Ga$_4$PBiSb$_2$ (P$\bar{4}$2m, #111)
functional: PBEsol
polycrystalline P-wave velocity: 4.028 km s⁻¹
speed of sound (shear waves, polycrystal): 2.286 km s⁻¹
θ$_D$ from elastic constants: 252.5 K

Hf$_3$Fe$_8$Ga (Cm, #8), neutral Fe vacancy (VFe) (site 3 of 4), 36-atom simulation cell
functional: MS1
mean density of states in a window of roughly ±0.4 eV centred on E$_F$: 0.741 states/eV per atom
spin polarisation near the Fermi level: -16.88 %
cell spin magnetic moment: 40.88 μB
maximum spin magnetic moment on a single atom: 2.281 μB

Ni2Co5Ru3 (Amm2)
functional: r2SCAN
mean density of states in a window of roughly ±0.4 eV centred on E$_F$: 1.073 states/eV per atom
spin polarisation near the Fermi level: -28.05 %
maximum spin magnetic moment on a single atom: 1.936 μB

Sc$_2$HfIr$_3$ (P4/mmm, #123), (101) surface, 11.9 Å thick film
functional: PBEsol
E$_{vac}$ − E$_F$: 3.68 eV

PtAu$_2$Zn (P4/mmm, #123)
functional: r2SCAN
mean density of states in a window of roughly ±0.4 eV centred on E$_F$: 0.178 states/eV per atom

V$_2$GaC (P6$_3$/mmc, #194), Ir on the Ga site (Ir$_\text{Ga}$), Ir doping level: 12.5%
functional: r2SCAN
mean density of states in a window of roughly ±0.4 eV centred on E$_F$: 0.548 states/eV per atom

Sc$_2$GaSn$_3$, (001) slab, about 8 Å thick, orientation given in the ordered crystal's axes, with aluminum in place of the outermost tin
functional: HSE06
calculated bandgap energy: 0.00 eV

AuGaS2 (R-3m), (11-20) surface, 7.2 Å film
functional: optB88-vdW
E$_{vac}$ − E$_{CBM}$: 4.40 eV

Nb$_2$CSSe (P3m1, #156), Si on the C site (SiC), on 1 of 7 sublattice sites
functional: r2SCAN+SOC
mean density of states in a window of roughly ±0.4 eV centred on E$_F$: 0.285 states/eV per atom

MgSnIn$_4$S$_8$ (R3m, #160), neutral S vacancy (VS) (next to 4 In), 28-atom simulation cell
functional: r2SCAN
average nearest-neighbor outward relaxation at the defect site: -0.231 angstrom
max. displacement of host atoms: 0.978 angstrom

MoNbAs3 (C2/m), Si substituting for As (next to 3 Mo and 1 Nb), 1 in 18
functional: r2SCAN
lattice parameter along the a axis: 13.89 angstrom
b-axis length: 3.300 angstrom
c lattice constant: 10.02 angstrom
doped-site bond distance d$_{avg}$, averaged over the 4 nearest neighbours: 2.546 angstrom
relative change in volume per atom: -0.681 %

MgY$_2$S$_3$ (I4/mmm, #139), (110) surface, 10.7 Å thick film
functional: PBEsol
E$_{vac}$ − E$_F$: 2.47 eV

CuSnSbSe$_3$ (P2$_1$/m, #11)
functional: HSE06
calculated bandgap energy: 0.69 eV

Ti$_2$Rh$_9$Cu (P4/mmm, #123), neutral H at an interstitial site (H$_\text{i}$), 48-atom supercell, referenced to the pure elements
functional: PET-OMAD-S (machine-learned potential)
E$_f$: -0.30 eV

Hf$_3$MnIr$_2$ (P4/mmm, #123), neutral Mn vacancy (VMn), 24-atom simulation cell
functional: HSE03
mean density of states in a window of roughly ±0.4 eV centred on E$_F$: 0.380 states/eV per atom

GaAl$_2$P$_3$ (P6$_3$mc, #186), As on the P site (AsP) (next to 4 Al), on 1 of 18 sublattice sites
functional: GW (G₀W₀@r2SCAN)
calculated widest DOS gap near the Fermi level E$_F$: 2.368 eV
calculated gap between the highest occupied and lowest unoccupied levels: 2.368 eV

As$_2$S$_5$ (C2/c, #15), I on the S site (IS) (site 2 of 3), on 1 of 20 sublattice sites
functional: B1WC
calculated widest DOS gap near the Fermi level E$_F$: 1.166 eV
calculated gap between the highest occupied and lowest unoccupied levels: 0.722 eV
cell spin magnetic moment: 0.990 μB
maximum spin magnetic moment on a single atom: 0.168 μB
experiment: undoped As2S5 (amorphous): optical gap 2.2 eV (optical absorption edge)

LaAg$_2$Zn$_2$ (I4/mmm, #139), (100) surface, 8.5 Å thick film
functional: LDA
E$_{vac}$ − E$_F$: 3.85 eV

NdSeF (P4/nmm, #129), (100) surface, 4.0 Å thick film
functional: TM
ionisation energy: 6.19 eV

CaIrAl$_4$Si$_2$ (P4/mmm, #123)
functional: r2SCAN
lattice parameter along the a axis: 4.142 angstrom
c lattice constant: 8.370 angstrom

Fe$_5$As (Cmmm, #65), (010) surface, 17.8 Å thick film
functional: BEEF-vdW
calculated bandgap energy: 0.00 eV

LiSn$_3$BiTe$_5$, (11$\bar{2}$0) slab, about 9 Å thick, orientation given in the ordered crystal's axes, with germanium in place of the outermost tin
functional: PBEsol
mean nearest-neighbour distance: 2.819 angstrom
out-of-plane distance between the outermost atoms: 6.790 angstrom
nearest-neighbor distance between a substituted site and the rest of the film: 2.728 angstrom

Co$_4$PtNi (Pmm2, #25)
functional: r2SCAN
mean density of states in a window of roughly ±0.4 eV centred on E$_F$: 0.896 states/eV per atom
spin polarisation near the Fermi level: -67.82 %
maximum spin magnetic moment on a single atom: 1.959 μB

Ra2FeTaO6 (Fm-3m), neutral Ra vacancy, 40-atom cell
functional: r2SCAN
remark: not the ground state
average nearest-neighbor outward relaxation at the defect site: 0.009 angstrom
max. displacement of host atoms: 0.297 angstrom

Ir$_3$Ge (I4/mcm, #140)
functional: PBEsol
atomic volume: 14.1 Å³ per atom

tetra-auricupride (AuCu), Co on the Au site (CoAu), on 1 of 16 sublattice sites
functional: BEEF-vdW
mean density of states in a window of roughly ±0.4 eV centred on E$_F$: 0.351 states/eV per atom
spin polarisation near the Fermi level: -22.25 %
cell spin magnetic moment: 1.376 μB
maximum spin magnetic moment on a single atom: 1.531 μB

MgScGa (P6$_3$/mmc, #194)
functional: PBEsol
mean density of states in a window of roughly ±0.4 eV centred on E$_F$: 0.334 states/eV per atom

pyrite-type CdO$_2$, N on the O site (NO), on 1 of 16 sublattice sites
functional: HSE06
remark: doubtful
calculated widest DOS gap near the Fermi level E$_F$: 1.226 eV

Sc$_8$C$_5$ (C2/m, #12), neutral C vacancy (VC) (site 2 of 3), 26-atom supercell, Sc-rich conditions
functional: r2SCAN+D3(BJ)-ATM
E$_f$: 0.37 eV

cubic Laves phase LaRh$_2$, Ag on the Rh site (AgRh), on 1 of 16 sublattice sites
functional: r2SCAN+rVV10
ΔE$_{sub}$: 0.83 eV

La$_5$Pt$_2$ (C2/c, #15), (001) surface, 3.6 Å thick film
functional: r2SCAN
E$_{vac}$ − E$_F$: 2.66 eV

IrRh$_8$ (I4/mmm, #139), (001) surface, 7.6 Å thick film
functional: HSE06
calculated bandgap energy: 0.00 eV